When rhombohedral strontium cobalt germanide (Sr2CoGe) (R3m) is calculated with vdW-DF2, the electronic density of states near the Fermi level (within about 0.4 eV) is 1.052 states/eV per atom.